Simulation summary

compound  space group  system  theory  remark  result
InGaZnO₄ (amorphous, low density, 4.75 g/cm³)  -  In atom (neighbours O at 2.06, 2.14, 2.14, 2.17 and 2.26 Å; nearest metal Zn at 3.20 Å; 5.04 Å from the defect) at an O vacancy (charge +1; the missing O was bonded to 1 In, 1 Ga and 1 Zn; nearest metals In at 1.7 Å, Zn at 1.9 Å, Ga at 2.7 Å, Zn at 2.9 Å and Zn at 3.6 Å)  r²SCAN  a learned potential made the glass; this form is never the stable one in HSE06  s contribution to the local spin moment in the PAW sphere 0.005 electrons; np↑ − np↓ within the atomic PAW sphere 0.003 electrons; local d spin magnetization in the PAW sphere 0.001 electrons
reaction Rh(hfac)(CO)2(g) + 3 (CH3)2NNH2(g) → Rh(s) + 3 CH3NCH2(g) + 3 HCN(g) + 4 CO(g) + 1/2 H2(g) + 6 HF(g)  -  hfac: hexafluoroacetylacetonate  ωB97M(2) with measured sublimation enthalpies  the same calculation in ωB97M-V missed its lab check  enthalpy change of the reaction at 298 K 2.48 eV
Ga₂O₃ in the amorphous phase  -  O atom (bonded to 3 Ga at 1.83 to 1.93 Å), defect-free, quenched sample 3  HSE06 on r²SCAN geometries  such values missed their lab check; a learned potential made the glass  nuclear quadrupole coupling constant C_Q of ¹⁷O 5.74 MHz
the transition state for diffusion of H into the Ni-terminated δ-Ni2Si(100) surface  -  axes b < a < c, 1.9 H atoms/nm², between its most stable site on the surface and that up to 2.15 Å deep  rev-vdW-DF2  -  lower frequency of the two H modes orthogonal to the reaction coordinate in a rigid host 1031 cm^-1; vibrational wavenumber of H in the frozen host (upper of two modes normal to the path) 1094 cm^-1
3-hexyne adsorbed on α-cristobalite SiO2(101) with 2.4 OSiMe3 and 2.4 OH per nm²  -  coverage 0.61 per nm², reacted: C7H13 (with CH3 from the surface, on Si)  HSE06-D3//r²SCAN+rVV10  not checked against measurements; one of several forms of this termination; other products may be lower  reactive adsorption energy from the gas (negative if exothermic) -1.64 eV
the gas-phase dissociation TiCl3(OH)⁺ → TiCl3 + OH⁺  -  -  ωB97M-V//ωB97X-D3(BJ)  not checked against measurements  E_diss at 0 K 6.22 eV
gas-phase dissociation Ir(iPr-amd)(CO) → Ir(iPr-amd) + CO  -  iPr-amd: N,N'-diisopropylacetamidinato  r²SCAN-D4//ωB97X-D3(BJ)  not checked against measurements  dissociation energy at 0 K 3.58 eV
cyclo[CH₂CH₂CH₂CHCHCH]* → chd* + H* on Cu(111)  -  chd: 1,3-cyclohexadiene  rev-vdW-DF2  not checked against measurements  energy of reaction with all species adsorbed separately 0.30 eV
gaseous YF2  -  name: yttrium difluoride  binary-encounter-Bethe (BEB) theory on Hartree-Fock orbitals with an ωB97M-V threshold  not checked against measurements; Hartree-Fock's electronic state may differ from DFT's  Maxwellian electron-impact ionization rate coefficient at Te = 2 eV 1.2e-15 m³/s; Maxwellian electron-impact ionization rate coefficient at Te = 3 eV 4.7e-15 m³/s; Maxwellian electron-impact ionization rate coefficient at Te = 5 eV 1.6e-14 m³/s; Maxwellian electron-impact ionization rate coefficient at Te = 10 eV 5.4e-14 m³/s
gas-phase dissociation CuCp(C2H4) → CuCp + C2H4  -  -  ωB97M-V//ωB97X-D3(BJ)  not checked against measurements  dissociation energy at 0 K 1.62 eV
single Rh atom on free-standing ML 1T-HfS₂ with a top-bottom S vacancy pair at the shortest possible separation  -  at the transition state for passing through  r²SCAN+rVV10  the spin state depends on the k-mesh  Hirshfeld-partitioned spin magnetization on Rh 0.02 μB; total spin moment M_tot 1 μB
B₄C  #8  P on the C site (PC), on the 2a site with 6 B neighbours at a mean 1.74 Å  r²SCAN with HSE06 band edges  this method missed its lab check  highest stable charge q 1 e; lowest stable net charge -1 e
wurtzite GaN with B on 16.7% of the cation sites  -  (0001) film at +1% biaxial strain, one quasi-random Ga40B8N48 cell, single domain  PBEsol  the same calculation in r2SCAN+rVV10 missed its lab check; linear only in small strains; functionals disagree widely  d33,eff of a clamped film along the film normal 0.61 pm/V
monoclinic ZrO₂, space group P21/c, with Ge substituted on 6.25% of the cation sublattice  -  clamped to the polar phase's (111) plane at 0% biaxial strain, in its own lowest orientation, one quasi-random Zr30Ge2O64 cell  LDA  not checked against measurements; the monoclinic phase is strongly distorted  ΔE relative to the polar Pca2_1 film 29.9 meV per formula unit
w-CoO(0001) with a bridging OH density of 5.7 × 10¹⁴ cm⁻² (Co native oxide model)  -  reaction O-H* + HfCl4 → O-HfCl3* + HCl, 1.40 nm² cell, gas at 10 Pa  transition-state theory on rev-vdW-DF2//r²SCAN+rVV10  this method missed its lab check on sticking probabilities; includes a rearrangement of the surface; other bonds change too; the products lie above the transition state; the saddle covers only an earlier part of the step; the saddle covers only part of the step; this method nearly closes the oxide's gap; with estimated vibrations  Arrhenius activation energy Ea with the adsorbed state as initial state, T = 250 °C 0.61 eV; log10[k(250 °C)/s⁻¹] for the adsorbed precursor state reacting 6.5
bare Co(0001)  -  MoO2Cl2 adsorbed on a full inhibitor layer of butanethiol (bound by BuSH → C4H9S* + ½ H2; 6.1 per nm²), less one molecule per cell,, 1.47 nm² cell  r²SCAN+rVV10  -  closest Mo···Co contact, Mo of the molecule to Co of the surface 2.38 Å; Δz of the precursor's Mo from the undisturbed layer's top heavy atom, positive above it -5.0 Å; net QTAIM (Bader) charge of the adsorbed species -1.32 e
cubic BP  -  As on the B site (AsB), neutral  HSE06 (partly with r²SCAN force constants) + T-matrix and Boltzmann transport  the same calculation in r2SCAN missed its lab check; rough, as its electronic state depends on the k-points; the force constants are rough  κph (T = 300 K, n_def = 1 × 10¹⁷ cm⁻³) 529 W/m-K; phonon heat conductivity for 1 × 10¹⁸ defects per cubic centimetre at 300 K 491 W/m-K; lattice thermal conductivity at 300 K for a defect concentration of 1 × 10¹⁹ cm⁻³ 353 W/m-K; κ_latt(300 K) at a defect concentration of 1×10²⁰ cm⁻³ 145 W/m-K
amorphous Si₃N₄ with surface densities of 4.3 NH₂ and 4.3 NH per nm²  -  reaction [C5H7O2]* + WCl5 → Cl* + [C5H7O2]WCl4 at a full inhibitor layer of acetylacetone (enol) (bound by Hacac + NH2* → C5H7O2* + NH3; 3.4 per nm²), 1.16 nm² cell, gas at 10 Pa  transition-state theory on r²SCAN+rVV10  not checked against measurements; a higher saddle may lie on the way; from a constrained structure, not a true saddle; its edge-sharing tetrahedra may be unusually reactive; one patch of a glass that a learned potential made; the slab has a lower form; with estimated vibrations  log₁₀ of the net reaction rate per surface site (s⁻¹) at 250 °C, side reactions ignored -27.9; log₁₀ of the net reaction rate per surface site (s⁻¹) at 400 °C, side reactions ignored -21.0; log₁₀ of the net reaction rate per surface site (s⁻¹) at 550 °C, side reactions ignored -17.5
hydroxylated monoclinic HfO₂(-111) with terminal and bridging OH densities of 2.3 and 2.3 nm⁻² respectively  -  band of the O-H stretch of OH bonded to Hf (3 modes per cell), 1.3 nm² cell  PBEsol  not checked against measurements; rough, from few k-points  infrared intensity per cell, sum of the two in-plane polarizations 31 km/mol
Si3Ge (P-4m2) with In on 2.08% of the Ge sites (2.5×10²⁰ cm⁻³)  -  ordered alloy, periodic array of neutral dopants, at the undoped r2SCAN lattice, no spin-orbit coupling  LAK on r²SCAN geometries  not checked against measurements  Fermi energy measured down from the top of the valence band in the dopant-free host with as many holes and a uniform neutralizing background 0.143 eV
the reaction Cu(CH3)* → Cu* + CH3* on Al-terminated θ-CuAl2(001)  -  -  rev-vdW-DF2  this method puts whole depositions too far uphill; the surface itself rearranges  energy of reaction with all species adsorbed separately -0.13 eV
gaseous SnF4(CO)  -  name: carbonyltetrafluorotin  B2GP-PLYP-D3(BJ)//ωB97X-D3(BJ)  not checked against measurements; DFT may falsely share the charge between the ion's pieces  adiabatic ionisation potential (AIP) for forming the cation as weakly bound fragments 12.33 eV
electron-impact ion-pair formation from gas-phase WBr₂ giving WBr⁺ and Br⁻  -  -  CCSD(T)//ωB97X-D3(BJ)  not checked against measurements  0 K thermochemical limit for the reaction 8.39 eV
wurtzite GaN  #186  Sc on the Ga site (ScGa), neutral, 1e20 defects/cm³, averaged over directions  r²SCAN + T-matrix and Boltzmann transport  this method missed its lab check  phonon thermal conductivity degradation (T = 300 K) 28 %; increase in inverse thermal conductivity at 300 K 1.6 m K/kW